DFT results

vdW-DF2 run on Ba6NiCu (P-31c) finished: density of electronic states g(E) within roughly 0.4 eV on either side of the Fermi level = 0.744 states/eV per atom
HSE run on MgCdZnS₃ (P6₃mc, #186) finished: ρ_calc = 3.644 g/cm³, mean distance to the closest neighbouring atom = 2.416 Å, lattice parameter a = 4.000 Å, c = 19.62 Å, average distance from the S site to its 4 nearest neighbors = 2.452 Å
GGA-PBEsol run on ordered In₀.₂₅Ga₀.₂₅Al₀.₅P (P222, #16) finished: formation energy = -0.05 eV atom⁻¹
EAM (force field) run on Co₂AgCu (Cm, #8) finished: transverse elastic wave velocity in the polycrystal = 2.113 km/s, elastic Debye temperature θD = 300.4 K
LDA run on Nb₂GeAs₃ (P4̄m2, #115) finished: volume = 16.7 Å3/atom
LDA+U run on AmBr₃ (P6₃/m, #176) finished: largest local spin magnetic moment μ_spin = 5.902 μB
GGA-PBEsol run on B1 BeO finished: bulk elastic modulus = 254 GPa; vs measured: BeO (P63mc): bulk modulus = 220 GPa
LDA run on CrGaSe3 (P21/m), spins ferromagnetic finished: largest local spin magnetic moment μ_spin = 3.152 μB